Calculated properties

We ran r²SCAN on tetragonal intermetallic Sr2Pd4ZnIn3 (P-4m2, No. 115) and found that its imaginary dielectric function ε2 (interband only) at 3 eV is 5.8 and its imaginary dielectric function ε2 (interband only) at 5 eV is 4.2.